Computed values

When a niobium substitutional on zirconium (NbZr) in monoclinic zirconium(IV) oxide (charge 0, spin 1/2, about C1 symmetry, nucleus: Zr with 7 O at 2.04 to 2.28 Å, 3.32 Å from the atom with the most spin) is calculated with r2SCAN on HSE06 geometries, the atomic spin population (Voronoi partitioning) is 0.001 electrons. When the first intermediate in the cleavage of the Ge–O bond of the GeO2 cluster model Ge(OH)3-OGe(OH)3 by H3PO4 in aqueous solution (1 further explicit water, etchant at 1 mol/L, associative path; at this point: adduct) is calculated with ωB97M-V/SMD//B3LYP-D4, the Ge–O(leaving group) Wiberg bond index is 0.69, the IAO charge on the central Ge atom is 1.75 e and the IAO-derived partial atomic charge on the O being displaced is -0.94 e.